- In3Ga2Al2P7 (space group R3m): MS-PBEl (remark: doubtful: it includes the strain energy of another functional's geometry) enthalpy of formation -0.38 eV per atom
- ScBiSbInO6 (space group R3): r2SCAN (remark: without LO-TO splitting) top zone-centre optical mode 692 1/cm
- Sr2Sb5As (space group Cm): SevenNet-l3i5 (machine-learned potential) V/N 33.3 Å3/atom
- TaMo4 (space group I4/m), +2.4% equibiaxial strain in (001): r2SCAN cell length a 7.276 angstrom, c-axis length 3.130 angstrom, crystallographic density Dx 11.32 g/cm^3, mean distance to the closest neighbouring atom 2.768 angstrom, minimum first-shell coordination distance d_min of Mo 2.759 angstrom, largest Mo–ligand distance in the first coordination shell 2.807 angstrom